{"formula": "a free-standing (100) film of 6 cation layers cut from antipolar orthorhombic (Pbca) Hf0.5Zr0.5O2", "case": "indexed on a 10.0 × 5.2 × 5.1 Å cell, Hf and Zr in alternate planes, with 2 NH3 taken up on each face per 27 Å² cell", "xc": "one-shot HSE06 on r2SCAN+rVV10 orbitals and geometries", "remark": "not checked against measurements", "surface energy (mean of both faces, relative to the crystal and free NH3 at 0 K) [J/m2]": 0.6, "energy relative to the bulk monoclinic (P21/c) phase and free NH3 at 0 K [meV per cation]": 224.9, "energy of the crystal that it was cut from relative to the bulk monoclinic (P21/c) phase [meV per cation]": 54.8}